Relaxed structures from a DFT study of these cases, among others:
- the reaction Ga* + F* + CH3OH(g) → Ga(OCH3)* + HF(g) at a top Ga atom (originally bonded to 6 F) on GaF3(01-12) at its sixfold site
- the reaction Ga(OCH3)* + 2 F* → Ga vacancy + GaF2(OCH3)(g) at a top Ga atom (originally bonded to 6 F) on GaF3(01-12) at its sixfold site
- the reaction Ga* + 3 F* → Ga vacancy + GaF3(g) at a top Ga atom (originally bonded to 6 F) on GaF3(01-12) at its sixfold site
- the reaction Ga* + 3 F* + CH3OH(g) → Ga vacancy + GaF2(OCH3)(g) + HF(g) at a top Ga atom (originally bonded to 6 F) on GaF3(01-12) at its sixfold site
- the vacancy left by removing a top Ga atom (originally bonded to 6 F) and 3 F on GaF3(01-12) at its sixfold site
- the etch reaction GaF3(s) + CH3OH(g) → GaF2(OCH3)(g) + HF(g) of bulk GaF3 (R-3c)
- gaseous GaF2(OCH3)
- the reaction Ga* + F* + Si(CH3)3(OCH3)(g) → Ga(OCH3)* + SiF(CH3)3(g) at a top Ga atom (originally bonded to 6 F) on GaF3(01-12) at its sixfold site

They can include metastable forms and reference structures, such as a clean host or a free molecule. Learned potentials proposed many of the starting structures, and made any amorphous part.

A slab (CF143Ga48H3O), relaxed in r2SCAN+rVV10 with the first 56 atoms held:
196
Lattice="14.2072 0 0 0.9766 14.1736 0 0 0 30" pbc="T T F"
F 6.819 0.623 6
F 13.922 0.623 6
F 3.511 4.167 6.001
F 10.614 4.166 6
F 7.306 7.71 6
F 14.411 7.71 6
F 3.999 11.253 6
F 11.103 11.253 6
F 2.131 0.551 7.268
F 9.235 0.551 7.268
F 4.355 1.89 7.332
F 11.459 1.89 7.331
F 5.927 4.095 7.269
F 13.031 4.095 7.268
F 1.047 5.433 7.332
F 8.151 5.433 7.331
F 2.62 7.638 7.269
F 9.723 7.638 7.268
F 4.843 8.977 7.332
F 11.947 8.977 7.331
F 6.415 11.182 7.269
F 13.519 11.181 7.269
F 1.536 12.52 7.332
F 8.639 12.52 7.331
Ga 0.254 0.226 7.605
Ga 7.357 0.226 7.605
Ga 4.05 3.77 7.606
Ga 11.153 3.77 7.605
Ga 0.742 7.313 7.606
Ga 7.846 7.313 7.605
Ga 4.538 10.857 7.606
Ga 11.642 10.857 7.605
Ga 3.792 0.278 8.02
Ga 10.896 0.278 8.02
Ga 0.484 3.821 8.02
Ga 7.588 3.821 8.02
Ga 4.28 7.365 8.02
Ga 11.384 7.365 8.02
Ga 0.973 10.908 8.02
Ga 8.076 10.908 8.02
F 7.137 2.047 8.249
F 14.241 2.047 8.249
F 2.252 3.317 8.225
F 9.355 3.317 8.225
F 3.829 5.591 8.25
F 10.933 5.591 8.249
F 6.048 6.86 8.226
F 13.151 6.86 8.225
F 7.626 9.134 8.249
F 14.729 9.134 8.25
F 2.74 10.403 8.226
F 9.844 10.403 8.225
F 4.318 12.678 8.249
F 11.421 12.678 8.249
F 6.536 13.947 8.225
F 13.639 13.947 8.225
F 4.567 3.448 9.467
F 11.676 3.447 9.465
F 1.266 6.991 9.465
F 8.367 6.992 9.467
F 5.058 10.535 9.469
F 12.165 10.534 9.466
F 1.751 14.076 9.466
F 8.856 14.075 9.464
F 3.421 0.875 9.712
F 10.525 0.878 9.711
F 7.219 4.427 9.708
F 14.316 4.425 9.708
F 3.918 7.953 9.719
F 11.013 7.965 9.711
F 7.707 11.506 9.712
F 14.811 11.508 9.712
F 5.77 0.882 10.858
F 12.874 0.885 10.863
F 1.011 2.241 10.868
F 8.123 2.238 10.863
F 2.461 4.429 10.864
F 9.569 4.432 10.851
F 4.815 5.781 10.88
F 11.916 5.787 10.874
F 6.258 7.964 10.88
F 13.364 7.976 10.858
F 1.507 9.328 10.874
F 8.609 9.326 10.877
F 2.954 11.512 10.866
F 10.057 11.514 10.86
F 5.299 12.87 10.886
F 12.404 12.873 10.875
Ga 0.471 0.466 11.219
Ga 7.574 0.466 11.216
Ga 4.267 4.008 11.224
Ga 11.368 4.011 11.218
Ga 8.066 7.549 11.222
Ga 0.961 7.554 11.217
Ga 4.757 11.09 11.227
Ga 11.861 11.097 11.218
Ga 4.028 0.473 11.483
Ga 11.131 0.473 11.481
Ga 0.715 4.016 11.473
Ga 7.826 4.01 11.473
Ga 4.518 7.547 11.502
Ga 11.623 7.559 11.48
Ga 1.211 11.101 11.482
Ga 8.315 11.1 11.482
F 2.219 0.052 11.829
F 9.322 0.05 11.827
F 3.731 2.301 11.843
F 10.835 2.301 11.838
F 6.019 3.578 11.806
F 13.113 3.597 11.825
F 0.421 5.846 11.832
F 7.538 5.838 11.841
F 2.705 7.138 11.837
F 9.815 7.137 11.828
F 4.226 9.376 11.847
F 11.329 9.387 11.84
F 6.507 10.676 11.827
F 13.609 10.68 11.826
F 0.917 12.929 11.84
F 8.019 12.93 11.838
F 0.104 1.098 12.99
F 7.21 1.106 12.983
F 3.902 4.652 12.991
F 11.01 4.65 12.991
F 0.595 8.193 12.987
F 7.697 8.186 12.992
F 4.397 11.719 12.996
F 11.495 11.732 12.988
F 11.667 0.131 13.237
F 4.574 0.156 13.24
F 1.225 3.661 13.224
F 8.408 3.661 13.211
F 12.17 7.218 13.234
F 1.751 10.759 13.236
F 8.857 10.761 13.236
F 5.03 7.171 13.267
F 6.313 4.57 14.315
F 1.528 5.971 14.44
F 10.086 8.121 14.431
F 13.87 11.656 14.442
F 2.478 1.016 14.456
F 9.581 1.017 14.459
F 11.937 2.44 14.475
F 4.878 2.469 14.53
F 13.369 4.553 14.51
F 8.678 5.988 14.476
F 2.965 8.078 14.521
F 5.325 9.489 14.465
F 12.46 9.525 14.479
F 6.767 11.62 14.464
F 2.035 13.066 14.486
F 9.135 13.071 14.467
Ga 0.676 0.69 14.681
Ga 7.777 0.695 14.675
Ga 11.558 4.236 14.686
Ga 4.495 4.284 14.686
Ga 1.159 7.768 14.674
Ga 8.289 7.789 14.676
Ga 4.964 11.287 14.687
Ga 12.072 11.324 14.677
Ga 4.28 0.683 15.1
Ga 11.381 0.672 15.098
Ga 0.982 4.206 15.089
Ga 8.057 4.228 15.052
Ga 4.775 7.694 15.15
Ga 11.876 7.764 15.091
Ga 1.459 11.299 15.097
Ga 8.572 11.309 15.098
F 2.809 3.728 15.291
F 6.136 0.247 15.378
F 13.235 0.239 15.369
F 0.504 2.361 15.444
F 7.624 2.376 15.418
F 9.909 3.804 15.388
F 11.408 5.917 15.433
F 6.667 7.341 15.402
F 13.726 7.321 15.381
F 0.997 9.449 15.426
F 8.138 9.46 15.444
F 3.31 10.869 15.382
F 10.428 10.874 15.37
F 4.818 12.986 15.413
F 11.909 12.997 15.437
O 4.375 5.86 15.658
F 7.61 4.781 16.649
F 3.911 1.22 16.714
F 11.032 1.239 16.705
F 0.722 4.802 16.708
F 11.505 8.322 16.697
F 4.491 8.43 16.717
F 1.084 11.853 16.703
F 8.229 11.885 16.704
C 4.398 5.616 17.113
H 4.012 4.614 17.299
H 5.423 5.706 17.468
H 3.756 6.347 17.592

A slab (CF143Ga48H3O), relaxed in r2SCAN+rVV10 with the first 56 atoms held:
196
Lattice="14.2072 0 0 0.9766 14.1736 0 0 0 30" pbc="T T F"
F 6.819 0.623 6
F 13.922 0.623 6
F 3.511 4.167 6.001
F 10.614 4.166 6
F 7.306 7.71 6
F 14.411 7.71 6
F 3.999 11.253 6
F 11.103 11.253 6
F 2.131 0.551 7.268
F 9.235 0.551 7.268
F 4.355 1.89 7.332
F 11.459 1.89 7.331
F 5.927 4.095 7.269
F 13.031 4.095 7.268
F 1.047 5.433 7.332
F 8.151 5.433 7.331
F 2.62 7.638 7.269
F 9.723 7.638 7.268
F 4.843 8.977 7.332
F 11.947 8.977 7.331
F 6.415 11.182 7.269
F 13.519 11.181 7.269
F 1.536 12.52 7.332
F 8.639 12.52 7.331
Ga 0.254 0.226 7.605
Ga 7.357 0.226 7.605
Ga 4.05 3.77 7.606
Ga 11.153 3.77 7.605
Ga 0.742 7.313 7.606
Ga 7.846 7.313 7.605
Ga 4.538 10.857 7.606
Ga 11.642 10.857 7.605
Ga 3.792 0.278 8.02
Ga 10.896 0.278 8.02
Ga 0.484 3.821 8.02
Ga 7.588 3.821 8.02
Ga 4.28 7.365 8.02
Ga 11.384 7.365 8.02
Ga 0.973 10.908 8.02
Ga 8.076 10.908 8.02
F 7.137 2.047 8.249
F 14.241 2.047 8.249
F 2.252 3.317 8.225
F 9.355 3.317 8.225
F 3.829 5.591 8.25
F 10.933 5.591 8.249
F 6.048 6.86 8.226
F 13.151 6.86 8.225
F 7.626 9.134 8.249
F 14.729 9.134 8.25
F 2.74 10.403 8.226
F 9.844 10.403 8.225
F 4.318 12.678 8.249
F 11.421 12.678 8.249
F 6.536 13.947 8.225
F 13.639 13.947 8.225
F 4.572 3.448 9.466
F 11.675 3.448 9.465
F 1.263 6.991 9.467
F 8.365 6.995 9.471
F 5.06 10.532 9.466
F 12.164 10.534 9.466
F 1.752 14.076 9.465
F 8.857 14.075 9.462
F 3.418 0.878 9.71
F 10.525 0.878 9.711
F 7.214 4.423 9.709
F 14.321 4.421 9.711
F 3.922 7.957 9.719
F 11.014 7.963 9.712
F 7.703 11.507 9.71
F 14.809 11.506 9.711
F 5.768 0.886 10.856
F 12.874 0.885 10.861
F 1.015 2.24 10.873
F 8.119 2.241 10.863
F 2.464 4.427 10.861
F 9.567 4.429 10.859
F 4.819 5.783 10.886
F 11.914 5.786 10.879
F 6.262 7.973 10.869
F 13.363 7.968 10.871
F 1.506 9.326 10.875
F 8.605 9.327 10.886
F 2.951 11.51 10.859
F 10.056 11.518 10.854
F 5.298 12.871 10.872
F 12.404 12.872 10.874
Ga 0.47 0.464 11.218
Ga 7.573 0.467 11.213
Ga 4.267 4.008 11.22
Ga 11.37 4.01 11.219
Ga 0.964 7.55 11.223
Ga 8.063 7.551 11.231
Ga 4.755 11.093 11.218
Ga 11.858 11.097 11.219
Ga 4.027 0.47 11.478
Ga 11.131 0.471 11.48
Ga 0.721 4.012 11.481
Ga 7.823 4.012 11.474
Ga 4.526 7.554 11.5
Ga 11.617 7.56 11.484
Ga 1.208 11.098 11.481
Ga 8.312 11.105 11.478
F 2.218 0.05 11.827
F 9.321 0.052 11.825
F 3.733 2.299 11.839
F 10.837 2.3 11.839
F 6.015 3.589 11.826
F 13.118 3.593 11.824
F 0.431 5.84 11.842
F 7.529 5.837 11.839
F 2.716 7.129 11.826
F 9.809 7.14 11.834
F 11.324 9.388 11.839
F 6.502 10.682 11.825
F 13.606 10.679 11.826
F 0.915 12.928 11.839
F 8.014 12.934 11.832
F 4.228 9.383 11.85
F 0.106 1.099 12.988
F 7.206 1.106 12.979
F 3.9 4.646 12.99
F 11.004 4.643 12.989
F 0.601 8.183 12.989
F 7.684 8.174 13.009
F 4.38 11.736 12.982
F 11.496 11.733 12.989
F 4.563 0.127 13.234
F 11.672 0.129 13.234
F 1.26 3.667 13.234
F 8.36 3.651 13.224
F 12.131 7.219 13.246
F 1.746 10.759 13.236
F 8.865 10.777 13.223
F 5.105 7.216 13.255
F 9.589 1.027 14.445
F 13.382 4.56 14.441
F 2.994 8.079 14.398
F 6.761 11.678 14.416
F 2.48 1.014 14.462
F 4.856 2.433 14.463
F 11.969 2.433 14.472
F 6.27 4.555 14.461
F 1.559 5.967 14.484
F 8.625 5.953 14.456
F 10.028 8.059 14.532
F 5.35 9.541 14.514
F 12.418 9.518 14.482
F 13.864 11.629 14.459
F 2.033 13.063 14.473
F 9.158 13.078 14.452
Ga 0.676 0.687 14.679
Ga 7.786 0.696 14.666
Ga 4.465 4.227 14.679
Ga 11.582 4.23 14.676
Ga 1.197 7.772 14.675
Ga 8.204 7.768 14.717
Ga 4.965 11.337 14.669
Ga 12.06 11.321 14.682
Ga 4.286 0.675 15.094
Ga 11.386 0.674 15.094
Ga 0.97 4.211 15.096
Ga 8.079 4.209 15.077
Ga 4.804 7.751 15.124
Ga 11.866 7.751 15.108
Ga 1.464 11.297 15.098
Ga 8.562 11.333 15.081
F 13.739 7.334 15.346
F 6.141 0.238 15.357
F 13.239 0.235 15.372
F 0.515 2.36 15.434
F 7.622 2.362 15.427
F 2.821 3.762 15.369
F 9.935 3.776 15.362
F 1.04 9.442 15.439
F 8.13 9.514 15.41
F 3.32 10.888 15.369
F 10.417 10.894 15.388
F 4.807 13.004 15.443
F 11.914 12.999 15.436
F 4.304 5.885 15.458
F 11.432 5.894 15.452
O 6.635 7.369 15.627
F 11.026 1.243 16.698
F 3.948 1.25 16.701
F 7.734 4.715 16.712
F 0.606 4.772 16.702
F 4.218 8.309 16.682
F 11.553 8.305 16.728
F 1.101 11.864 16.702
F 8.179 11.922 16.677
C 6.847 7.432 17.085
H 7.848 7.06 17.3
H 6.72 8.455 17.426
H 6.125 6.775 17.559

A slab (CF143Ga48H3O), relaxed in r2SCAN+rVV10 with the first 56 atoms held:
196
Lattice="14.2072 0 0 0.9766 14.1736 0 0 0 30" pbc="T T F"
F 6.819 0.623 6
F 13.922 0.623 6
F 3.511 4.167 6.001
F 10.614 4.166 6
F 7.306 7.71 6
F 14.411 7.71 6
F 3.999 11.253 6
F 11.103 11.253 6
F 2.131 0.551 7.268
F 9.235 0.551 7.268
F 4.355 1.89 7.332
F 11.459 1.89 7.331
F 5.927 4.095 7.269
F 13.031 4.095 7.268
F 1.047 5.433 7.332
F 8.151 5.433 7.331
F 2.62 7.638 7.269
F 9.723 7.638 7.268
F 4.843 8.977 7.332
F 11.947 8.977 7.331
F 6.415 11.182 7.269
F 13.519 11.181 7.269
F 1.536 12.52 7.332
F 8.639 12.52 7.331
Ga 0.254 0.226 7.605
Ga 7.357 0.226 7.605
Ga 4.05 3.77 7.606
Ga 11.153 3.77 7.605
Ga 0.742 7.313 7.606
Ga 7.846 7.313 7.605
Ga 4.538 10.857 7.606
Ga 11.642 10.857 7.605
Ga 3.792 0.278 8.02
Ga 10.896 0.278 8.02
Ga 0.484 3.821 8.02
Ga 7.588 3.821 8.02
Ga 4.28 7.365 8.02
Ga 11.384 7.365 8.02
Ga 0.973 10.908 8.02
Ga 8.076 10.908 8.02
F 7.137 2.047 8.249
F 14.241 2.047 8.249
F 2.252 3.317 8.225
F 9.355 3.317 8.225
F 3.829 5.591 8.25
F 10.933 5.591 8.249
F 6.048 6.86 8.226
F 13.151 6.86 8.225
F 7.626 9.134 8.249
F 14.729 9.134 8.25
F 2.74 10.403 8.226
F 9.844 10.403 8.225
F 4.318 12.678 8.249
F 11.421 12.678 8.249
F 6.536 13.947 8.225
F 13.639 13.947 8.225
F 4.585 3.425 9.452
F 11.674 3.451 9.469
F 1.224 7.02 9.491
F 8.372 6.995 9.475
F 5.067 10.539 9.459
F 12.156 10.538 9.47
F 1.751 14.076 9.463
F 8.853 14.074 9.467
F 3.418 0.868 9.715
F 10.519 0.878 9.711
F 7.23 4.418 9.715
F 14.313 4.419 9.706
F 3.922 7.99 9.694
F 11.025 7.955 9.721
F 7.702 11.505 9.712
F 14.807 11.499 9.713
F 2.474 4.402 10.835
F 4.85 5.761 10.83
F 5.764 0.871 10.866
F 12.866 0.893 10.855
F 1.017 2.236 10.859
F 8.122 2.236 10.876
F 9.576 4.431 10.872
F 11.919 5.792 10.895
F 6.275 7.957 10.858
F 13.363 7.985 10.927
F 1.512 9.324 10.929
F 8.605 9.324 10.895
F 2.952 11.51 10.864
F 10.044 11.516 10.86
F 5.289 12.86 10.897
F 12.393 12.877 10.884
Ga 0.462 0.47 11.214
Ga 7.571 0.463 11.218
Ga 4.278 4 11.194
Ga 11.381 4.013 11.225
Ga 8.07 7.545 11.239
Ga 4.751 11.083 11.214
Ga 11.849 11.099 11.224
Ga 0.961 7.547 11.294
Ga 4.518 7.531 11.44
Ga 4.019 0.464 11.485
Ga 11.127 0.478 11.482
Ga 0.727 4.01 11.464
Ga 7.835 4.008 11.488
Ga 11.622 7.566 11.504
Ga 1.199 11.104 11.483
Ga 8.307 11.099 11.482
F 2.734 7.023 11.71
F 2.208 0.054 11.834
F 9.318 0.053 11.831
F 3.744 2.294 11.84
F 10.835 2.306 11.845
F 6.024 3.58 11.819
F 13.124 3.579 11.825
F 0.411 5.814 11.841
F 4.271 9.364 11.811
F 11.306 9.394 11.848
F 6.501 10.68 11.828
F 13.592 10.689 11.831
F 0.898 12.943 11.822
F 8.017 12.927 11.846
F 7.54 5.834 11.853
F 9.814 7.144 11.856
F 0.092 1.127 12.98
F 7.195 1.1 12.988
F 3.922 4.643 12.962
F 11.022 4.657 13.001
F 7.697 8.184 13.025
F 4.366 11.66 13.014
F 11.445 11.742 12.989
F 0.661 8.1 13.071
F 4.541 0.086 13.24
F 11.668 0.146 13.242
F 1.296 3.657 13.209
F 8.393 3.66 13.239
F 5.109 7.165 13.183
F 1.734 10.85 13.237
F 12.122 7.232 13.281
F 8.822 10.753 13.251
F 3.044 8.348 13.841
F 9.571 1.013 14.432
F 4.884 2.381 14.412
F 6.304 4.486 14.419
F 13.424 4.58 14.427
F 1.695 5.982 14.401
F 6.689 11.567 14.439
F 13.8 11.717 14.406
F 2.476 1.037 14.461
F 11.962 2.461 14.493
F 8.517 5.987 14.511
F 12.402 9.551 14.478
F 2.003 13.13 14.483
F 9.111 13.054 14.468
Ga 4.507 4.167 14.626
Ga 7.772 0.68 14.672
Ga 0.66 0.756 14.678
Ga 11.617 4.262 14.684
Ga 8.176 7.778 14.747
F 10.023 8.02 14.684
Ga 4.885 11.336 14.728
Ga 12.013 11.34 14.682
Ga 1.45 7.831 14.812
Ga 4.488 7.707 14.932
F 5.187 9.503 14.898
Ga 1.03 4.284 15.035
Ga 4.273 0.668 15.092
Ga 11.368 0.689 15.097
Ga 8.087 4.189 15.106
Ga 11.993 7.758 15.139
Ga 8.516 11.3 15.093
Ga 1.373 11.384 15.084
F 2.873 3.755 15.349
F 6.128 0.229 15.369
F 13.226 0.301 15.39
F 0.534 2.431 15.426
F 9.949 3.837 15.374
F 4.42 5.833 15.411
F 6.423 7.431 15.403
F 13.883 7.363 15.35
F 0.975 9.56 15.357
F 10.371 10.89 15.398
F 3.231 10.979 15.442
F 11.869 13.015 15.447
F 7.64 2.342 15.456
F 11.519 5.905 15.498
F 8.047 9.462 15.478
F 4.801 13.012 15.479
O 2.965 7.816 16.099
F 3.947 1.276 16.69
F 10.978 1.26 16.694
F 7.697 4.741 16.715
F 0.73 4.846 16.661
F 8.108 11.895 16.679
F 0.984 11.95 16.689
F 11.727 8.329 16.759
H 2.5 6.227 17.38
C 2.881 7.246 17.428
H 3.869 7.256 17.885
H 2.207 7.87 18.014

A slab (CF143Ga48H3O), relaxed in r2SCAN+rVV10 with the first 56 atoms held:
196
Lattice="14.2072 0 0 0.9766 14.1736 0 0 0 30" pbc="T T F"
F 6.819 0.623 6
F 13.922 0.623 6
F 3.511 4.167 6.001
F 10.614 4.166 6
F 7.306 7.71 6
F 14.411 7.71 6
F 3.999 11.253 6
F 11.103 11.253 6
F 2.131 0.551 7.268
F 9.235 0.551 7.268
F 4.355 1.89 7.332
F 11.459 1.89 7.331
F 5.927 4.095 7.269
F 13.031 4.095 7.268
F 1.047 5.433 7.332
F 8.151 5.433 7.331
F 2.62 7.638 7.269
F 9.723 7.638 7.268
F 4.843 8.977 7.332
F 11.947 8.977 7.331
F 6.415 11.182 7.269
F 13.519 11.181 7.269
F 1.536 12.52 7.332
F 8.639 12.52 7.331
Ga 0.254 0.226 7.605
Ga 7.357 0.226 7.605
Ga 4.05 3.77 7.606
Ga 11.153 3.77 7.605
Ga 0.742 7.313 7.606
Ga 7.846 7.313 7.605
Ga 4.538 10.857 7.606
Ga 11.642 10.857 7.605
Ga 3.792 0.278 8.02
Ga 10.896 0.278 8.02
Ga 0.484 3.821 8.02
Ga 7.588 3.821 8.02
Ga 4.28 7.365 8.02
Ga 11.384 7.365 8.02
Ga 0.973 10.908 8.02
Ga 8.076 10.908 8.02
F 7.137 2.047 8.249
F 14.241 2.047 8.249
F 2.252 3.317 8.225
F 9.355 3.317 8.225
F 3.829 5.591 8.25
F 10.933 5.591 8.249
F 6.048 6.86 8.226
F 13.151 6.86 8.225
F 7.626 9.134 8.249
F 14.729 9.134 8.25
F 2.74 10.403 8.226
F 9.844 10.403 8.225
F 4.318 12.678 8.249
F 11.421 12.678 8.249
F 6.536 13.947 8.225
F 13.639 13.947 8.225
F 4.571 3.448 9.466
F 11.675 3.447 9.466
F 1.264 6.99 9.465
F 8.366 6.991 9.466
F 5.059 10.535 9.466
F 12.163 10.534 9.466
F 1.752 14.078 9.466
F 8.856 14.077 9.466
F 3.422 0.876 9.712
F 10.526 0.877 9.711
F 7.219 4.42 9.711
F 14.32 4.42 9.711
F 3.916 7.956 9.717
F 11.013 7.964 9.711
F 7.706 11.508 9.711
F 14.806 11.511 9.709
F 5.771 0.883 10.862
F 12.875 0.886 10.863
F 1.016 2.241 10.875
F 8.121 2.24 10.874
F 2.463 4.427 10.862
F 9.569 4.428 10.861
F 4.814 5.784 10.885
F 11.917 5.784 10.875
F 6.258 7.97 10.872
F 13.362 7.971 10.856
F 1.503 9.329 10.872
F 8.609 9.328 10.872
F 2.951 11.518 10.859
F 10.055 11.515 10.861
F 5.3 12.871 10.876
F 12.404 12.872 10.875
Ga 0.471 0.466 11.22
Ga 7.575 0.465 11.22
Ga 4.268 4.008 11.22
Ga 11.372 4.009 11.219
Ga 0.959 7.552 11.217
Ga 8.064 7.552 11.22
Ga 4.755 11.095 11.221
Ga 11.858 11.096 11.219
Ga 4.029 0.469 11.482
Ga 11.132 0.471 11.481
Ga 0.721 4.014 11.481
Ga 7.826 4.013 11.481
Ga 4.517 7.556 11.498
Ga 11.622 7.558 11.48
Ga 1.208 11.103 11.475
Ga 8.313 11.1 11.481
F 2.219 0.05 11.828
F 9.324 0.049 11.827
F 3.735 2.297 11.84
F 10.838 2.299 11.84
F 6.017 3.588 11.824
F 13.119 3.593 11.828
F 0.424 5.842 11.837
F 7.533 5.841 11.841
F 2.704 7.137 11.829
F 9.814 7.135 11.825
F 4.217 9.387 11.839
F 11.327 9.386 11.84
F 6.504 10.679 11.826
F 13.607 10.681 11.825
F 0.914 12.931 11.839
F 8.019 12.929 11.839
F 0.106 1.101 12.991
F 7.21 1.099 12.99
F 3.9 4.635 12.989
F 11.01 4.644 12.991
F 0.584 8.184 12.984
F 7.707 8.189 12.987
F 4.393 11.73 12.991
F 11.493 11.732 12.988
F 4.567 0.127 13.237
F 11.672 0.129 13.237
F 1.253 3.667 13.236
F 8.372 3.668 13.232
F 12.163 7.217 13.235
F 1.749 10.764 13.227
F 8.854 10.76 13.235
F 5.04 7.221 13.257
F 6.283 4.555 14.434
F 13.866 11.662 14.448
F 2.48 1.016 14.454
F 9.585 1.018 14.454
F 4.864 2.427 14.485
F 11.961 2.435 14.475
F 13.381 4.557 14.474
F 1.547 5.973 14.462
F 8.669 5.975 14.472
F 2.952 8.107 14.46
F 10.079 8.107 14.451
F 5.37 9.523 14.453
F 12.453 9.525 14.475
F 6.77 11.657 14.454
F 2.038 13.068 14.482
F 9.146 13.066 14.477
Ga 0.679 0.694 14.681
Ga 7.782 0.688 14.68
Ga 4.481 4.225 14.677
Ga 11.576 4.232 14.682
Ga 1.162 7.771 14.673
Ga 8.278 7.775 14.677
Ga 4.969 11.306 14.68
Ga 12.066 11.322 14.678
Ga 4.282 0.662 15.098
Ga 11.385 0.673 15.096
Ga 0.982 4.215 15.097
Ga 8.078 4.217 15.09
Ga 4.777 7.774 15.141
Ga 11.876 7.76 15.095
Ga 1.459 11.305 15.082
Ga 8.566 11.302 15.097
F 6.138 0.234 15.374
F 13.242 0.241 15.374
F 0.521 2.367 15.443
F 7.626 2.364 15.433
F 2.83 3.766 15.362
F 9.933 3.781 15.375
F 4.32 5.885 15.443
F 11.419 5.909 15.435
F 6.642 7.316 15.36
F 13.729 7.318 15.375
F 0.974 9.461 15.402
F 8.12 9.452 15.433
F 3.314 10.856 15.36
F 10.423 10.869 15.371
F 4.802 12.983 15.434
F 11.909 12.996 15.437
F 3.918 1.221 16.705
F 11.032 1.239 16.703
F 0.659 4.799 16.706
F 7.711 4.779 16.695
F 11.525 8.325 16.702
F 1.119 11.836 16.704
F 8.216 11.869 16.704
O 4.505 8.365 16.788
H 2.86 7.118 17.21
H 2.55 8.883 17.285
C 3.292 8.097 17.468
H 3.496 8.076 18.54
